We ran PET-OMAD-S (machine-learned potential) on Ba4AgGe in C2/c and found that its heat of formation is -0.25 eV/atom.
We ran DFT-HSE06 on CaSn2Bi2 in R-3m (remark: doubtful: it includes the strain energy of another functional's geometry) and found that its heat of formation is -0.29 eV/atom.
When a thin (110)-oriented layer of LaAgCu (thickness ≈ 8 Å, indices referred to the ordered cell, Y substituted for the outermost La) is calculated with HISS, the density of states within about 0.2 eV of the Fermi energy is 0.517 states/eV per atom.
We ran r²SCAN+SOC on a V_Zn^0 center (next to 4 Ir, 1 Sr and 5 Zn) in SrIr5Zn7 in C2 (26-site supercell, all Δμ = 0 relative to the elemental phases) (remark: doubtful: it includes the strain energy of another functional's geometry) and found that its E_form is 1.12 eV.
We ran AM05 on Zr2NiZn3 in P63/mmc and found that its density of states within about 0.4 eV of the Fermi energy is 0.907 states/eV per atom.
When O substituting for Cl in Cs2NaIrCl6 in P-3m1 (1 in 18) is calculated with DFT-HSE06, the lattice constant a is 7.345 Å, the c lattice constant is 6.642 Å, the average nearest-neighbor distance at the doped site is 1.874 Å and the volume change per atom is -1.668 %.
When a V_I^0 center (site 2 of 2) in Na2TlBiI6 in R3 (30-atom host supercell) is calculated with DFT-r2SCAN, the net spin magnetic moment per cell is 1 Bohr magnetons and the highest spin moment of any atom is 0.473 Bohr magnetons.
We ran r²SCAN+D3(BJ) on a Bi_S center (site 3 of 3) in HfS3 (hafnium trisulfide) in P21/m (1 of 24 replaced) and found that its computed largest E_g near the Fermi energy is 0.316 eV and its computed gap between the highest occupied and lowest unoccupied levels is 0.252 eV. As measured, undoped HfS3 (ZrSe3 type, P21/m) has an optical gap of 2.8 eV (optical absorption).
When Zr4GaSi in I422 is calculated with DFT-HSE06, the heat of formation is -0.70 eV/atom.
We ran PBEsol+DMFT on VRu2Si in P4/mmm and found that its largest screened d-shell local moment in the paramagnetic phase is 0.501 Bohr magnetons and its maximum equal-time d-shell moment is 1.855 Bohr magnetons.
When a (100) slab of Ta5Pt in Cmmm (10.0 Å thick) is calculated with DFT-HSE06, the computed E_gap is 0.00 eV.
We ran DFT-r2SCAN on a Ba_Cs center (site 2 of 2) in Cs3As2Cl9 in P-3m1 (1 of 6 replaced) and found that its energy of substitution is -0.96 eV.
When Mg5LaY2 in Fmmm is calculated with OFR2, the density of states within about 0.4 eV of the Fermi energy is 0.770 states/eV per atom.
When a Hf_Zr center in ZrTi4Co in P4/mmm (1 of 4 replaced) is calculated with HSE03, the density of states within about 0.4 eV of the Fermi energy is 0.863 states/eV per atom, the spin polarisation in the vicinity of the Fermi level is 1.02 %, the net spin magnetic moment per cell is 1.632 Bohr magnetons and the highest spin moment of any atom is 1.531 Bohr magnetons.
When the (100) surface of CaCuAl in Pnma (7.0 Å film) is calculated with WC (remark: doubtful), the density of states within about 0.2 eV of the Fermi energy is 0.447 states/eV per atom.
When NaLi2LaP2 in P-3m1 is calculated with MS1, the computed minimum vertical band gap is 1.518 eV.
When a neutral B interstitial in CaIn6Ga in P4/mmm (32-atom cell, from the pure elements) is calculated with DFT-PBEsol, the E_form is 1.73 eV.
When a thin (100)-oriented layer of NiAu5 (approximately 13 Å in thickness, {100}-oriented in the parent tetragonal frame, copper in place of the outermost gold) is calculated with MGGAC, the density of states within about 0.2 eV of the Fermi energy is 0.439 states/eV per atom.
When a thin (001)-oriented layer of Au3Ag6In2 (thickness ≈ 10 Å, indices referred to the ordered cell) is calculated with DFT-r2SCAN (remark: doubtful), the density of states within about 0.2 eV of the Fermi energy is 0.291 states/eV per atom.
When a nanosheet of InAlS2Se in Cmc21 (1-layer-thick film) is calculated with GW (G0W0@PBE), the computed E_gap is 3.59 eV.
When DyAsO4 (dysprosium arsenate) in I41/amd is calculated with DFT-PBEsol, the density of states within about 0.4 eV of the Fermi energy is 0.942 states/eV per atom, the spin polarisation in the vicinity of the Fermi level is -100 % and the highest spin moment of any atom is 4.864 Bohr magnetons.
We ran DFT-r2SCAN on Sb substituting for Se in K2Sc2Bi2Se in I4/mmm (1 in 5) and found that its energy of substitution is 2.86 eV.
When a Sc_Mg^0 center in MgLa5Sc2 in I4mm (32-site supercell, all Δμ = 0 relative to the elemental phases) is calculated with DFT-PBEsol, the E_form is 0.10 eV.
When a (010) slab of SrSbO2Cl in P21/m (6.2 Å thick) is calculated with DFT-HSE06, the computed minimum vertical band gap is 4.549 eV.
We ran DFT-HSE06 on Ga2AlNP2 in P3m1 and found that its computed gap between the highest occupied and lowest unoccupied levels is 0.000 eV.
We ran PET-MAD-S 1.6 (machine-learned potential) on Mg3Sc4Hf in P4/mmm (remark: without LO-TO splitting) and found that its highest optical phonon frequency at Γ is 254 cm-1.
We ran r²SCAN+SOC on a Ti_Zr center in Hf3ZrO in R-3m (1 of 7 replaced) and found that its density of states within about 0.4 eV of the Fermi energy is 0.685 states/eV per atom.
When a (100) slab of Mg3Zn2 in Immm (8.8 Å thick) is calculated with DFT-HSE06 (remark: doubtful: it includes the strain energy of another functional's geometry), the surface energy σ is 0.85 J/m^2.
When Y2RuAgC in P4/mmm is calculated with mBEEF, the density of states within about 0.4 eV of the Fermi energy is 0.441 states/eV per atom.
When a (100) slab of MoRu2Ni in Imm2 (8.1 Å thick) is calculated with HISS+SOC, the computed E_gap is 0.00 eV.
When ScHfIr2 in P4/mmm is calculated with r²SCAN+SOC, the density of states within about 0.2 eV of the Fermi energy is 0.435 states/eV per atom and the average electron speed at the Fermi level is 5.339 10⁵ m/s.
We ran DFT-PBEsol on a V_Yb^0 center in delafossite YbAgO2 (28-atom host supercell) and found that its density of states within about 0.4 eV of the Fermi energy is 2.255 states/eV per atom.